Calculated properties

diamond cubic Si (Fd-3m), interstitial Sc, charge +2, spin 1/2, about C3v symmetry, nucleus: Si with 4 Si at 2.33 to 2.48 Å and 1 Sc at 2.49 Å, 2.49 Å from the atom with the most spin by HSE06 => net spin on the atom (in its Voronoi cell) 0.024 electrons, net s spin on the atom (in its PAW sphere) 0.006 electrons, net p spin on the atom (in its PAW sphere) -0.005 electrons, net d spin on the atom (in its PAW sphere) 0.008 electrons